Computed values

* galena (lead(II) sulfide): PBEsol orientationally averaged effective hole mass (harmonic average) 0.135 m₀ [lab value: hole mass = 0.1 m_e]
* tetragonal barium iron tantalate (space group P4/mmm), (001) in-plane biaxial strain of +3%: PBE (remark: not the ground state) net magnetization 0.44 μB/atom
* orthorhombic PbBiFeTiO₆ (space group Imm2), (100) in-plane biaxial strain of -1.5%: LAK net magnetization 0.50 μB/atom
* Li2Cr2CS (space group P4mm): MACE-MPA-0 (machine-learned potential) minimum optical phonon frequency ω_min at the Γ point (imaginary modes negative) 130.9 cm⁻¹
* trigonal HfSiC₂ (space group P3m1): PBEsol orientationally averaged effective hole mass (harmonic average) 1.046 m₀
* HfZr2GeO8 (space group Amm2), at 3 GPa: r²SCAN lattice constant a 3.567 Å, b-axis lattice constant 6.861 Å, c-axis lattice parameter 10.58 Å, ρ_calc 7.204 g/cc, mean nearest-neighbor separation 1.955 Å, distance from zirconium to the closest atom in its first coordination shell 1.921 Å
* trigonal Cu₂InGaO₄ (space group P3̄m1): PBEsol incompressibility 146 GPa
* hexagonal Pb₆S₅Se (space group P6̄m2): PW91 calculated electronic band gap 1.36 eV